Calculated properties

Calculations on ScHf2N3 in P-3m1 with anisotropic Eliashberg theory in PBEsol yield a superconducting transition temperature from anisotropic Eliashberg theory of 2.4 K.